Calculated properties

| compound | symmetry | system | measured | functional | remark | result |
|---|---|---|---|---|---|---|
| tetragonal In4 Mg1 Pt1 | I4/mcm, tetragonal | Ni_Pt, 1 out of 4 | - | r2SCAN meta-GGA | - | ΔE_sub 1.5 eV |
| Li2MgCl4 | Cmmm | Sb substituting for Mg, 1 in 4 | - | DFT-LDA | doubtful: it includes the strain energy of another functional's geometry | ΔE_sub 5.6 eV |
| C15 ScIr2 | - | - | - | TPSS | - | density of states N(E) averaged over approximately EF ± 0.4 eV 0.792 states/eV per atom |
| hexagonal Ca1 H6 Lu1 Na1 | P-6, hexagonal | V_H (q = 0) (10-fold site), 27 atoms/cell | - | AM05 | - | total magnetic moment per cell 1 μ_B; maximum local spin moment 0.133 μ_B |
| orthorhombic ordered ZnSe0.4Te0.6(100) slab | Imm2, orthorhombic | 8.3 Å thin film | - | DFT-LDA | - | E_vac − E_VBM 5.6 eV |
| tetragonal Al4 Cu1 | I4/mmm, tetragonal | H_i (q = 0), 25 atoms/cell | - | r2SCAN meta-GGA | - | largest displacement magnitude among host-lattice atoms 0.119 Å |
| Bi1 Ga1 Sb2 Se6 | - | V_Sb (q = 0) (5-fold site) in a sheet, 20-atom supercell, elemental reference states | - | DFT (PBEsol) | - | formation energy 1.3 eV |
| scheelite-type LuVO4 | I41/a | Ta substituting for Lu, 1 in 4 | - | PBEsol+U | - | total magnetic moment per cell 2 μ_B; maximum local spin moment 0.991 μ_B |
| Y4SiPTeSe | P2/m | - | - | DFT (PBEsol) | - | ΔEf -1.5 eV per atom |
| orthorhombic O1 S2 Sb2(110) slab | Cmc21, orthorhombic | 14.8 Å thin film | - | vdW-DF-cx | doubtful: it includes the strain energy of another functional's geometry | γ_surf 0.8 J m-2 |
| tetragonal Au2 Ga1 Sb1(110) slab | I-42d, tetragonal | 6.4 Å thin film | - | DFT (PBEsol) | - | density of states N(E) averaged over approximately EF ± 0.2 eV 0.364 states/eV per atom |
| rhombohedral C1 Hf2 In1 | R3m, rhombohedral | - | - | DFT (PBEsol) | - | ΔEf -0.7 eV per atom |
| Ta2WCN2 | P1 | - | - | HSE06 hybrid DFT | - | density of states N(E) averaged over approximately EF ± 0.4 eV 0.107 states/eV per atom |
| tetragonal Cd1 Mg2 O5 Zn2 | I-4m2, tetragonal | Sb_Cd, 1 out of 5 | - | HSE06 hybrid DFT | doubtful: it includes the strain energy of another functional's geometry | ΔE_sub 2.2 eV |
| monoclinic Au5 Hf1 | C2/m, monoclinic | - | - | DFT-LDA | - | density of states N(E) averaged over approximately EF ± 0.2 eV 0.431 states/eV per atom |
| monoclinic Ge1 S2 | Pc, monoclinic | Pb_Ge (site 1 of 6), 1 out of 12 | - | DFT (PBEsol) | - | cell parameter a 6.802 Å; b 22.62 Å; c 6.968 Å; average bond length at the dopant site (4 nearest neighbors) 2.499 Å; per-atom volume change ΔV/V0 2.079 % |
| orthorhombic Ge3 O4(010) slab | Pbam, orthorhombic | 12.5 Å thin film | - | r2SCAN meta-GGA | - | calculated lowest direct band-gap energy E_dir 2.125 eV |
| rhombohedral Al2 As2 Sr1 | R-3m, rhombohedral | V_Al (q = 0), 35-atom supercell, elemental reference states | - | WC | doubtful: it includes the strain energy of another functional's geometry | formation energy 2.3 eV |
| In2Au2Sn | P-3m1 | (0001) surface, 12.8 Å film | - | r2SCAN+SOC | - | E_vac − EF 4.1 eV |
| monoclinic Al1 Ga2 Li3 O6 | Cm, monoclinic | V_O (q = 0) (site 3 of 4), 36-atom supercell, elemental reference states | - | HSE06 hybrid DFT | - | formation energy 5.3 eV |
| rock-salt NbC | - | Si_Nb, 1 out of 16 | - | DFT (PBEsol) | - | density of states N(E) averaged over approximately EF ± 0.4 eV 0.382 states/eV per atom |
| Sr10Si10O | C2/m | Ba substituting for Sr (14-fold site), 1 in 20 | - | rev-vdW-DF2 | doubtful: it includes the strain energy of another functional's geometry | ΔE_sub 0.9 eV |
| orthorhombic GeSe | - | Cd_Ge, 1 out of 16 | undoped GeSe (orthorhombic, Pnma): band gap 1.16 eV | rVV10 | - | calculated widest DOS gap near the Fermi level EF 0.759 eV; calculated E_LUMO − E_HOMO 0.759 eV |
| orthorhombic ordered CdS0.4Te0.6(100) slab | Imm2, orthorhombic | 8.8 Å thin film | - | DFT (PBEsol) | - | calculated lowest direct band-gap energy E_dir 1.527 eV |